{"compound": "Ti2Nb", "space_group": "I4/mmm, No. 139", "method": "DFT-LDA", "remark": "doubtful: it includes the strain energy of another functional's geometry", "formation enthalpy [eV per atom]": 0.07}
{"compound": "In3Ag5", "space_group": "Amm2", "method": "DFT-LDA", "formation enthalpy [eV per atom]": -0.05}
{"compound": "CuAlSTe", "space_group": "I2_12_12_1, No. 24", "system": "Co incorporated on the Al sublattice, 1 out of 8", "method": "r2SCAN meta-GGA", "substitution energy [eV]": 1.57}
{"compound": "Ta2SnO6(110) surface", "space_group": "C2/m, No. 12", "system": "14.1 Å thick film", "method": "HISS+SOC", "remark": "doubtful: the cells may differ in a second way, such as a distortion that only some of them made, so their differences needn't come from the stated change", "calculated min. direct gap [eV]": 4.005}